First-principles data

We ran DD-r2SCAN on Agᵢ in alpha-Al₂O₃ (in its lowest form at each charge) (remark: the same atoms are lower as another defect; the supercell may bias an open shell's anisotropy; not checked against measurements) and found that its lowest diagonal component of the elastic dipole tensor in its principal axes, for charge state +3 and a Fermi level at the valence band edge (positive if it swells the crystal) is 20.5 eV, its intermediate principal double-force moment of the defect (elastic dipole, positive = expansive), charge +3, Fermi level at the top of the valence band is 20.5 eV and its largest principal elastic dipole component, q = +3, Fermi level referenced to and set at the VBM (positive sign for lattice dilation) is 60.4 eV.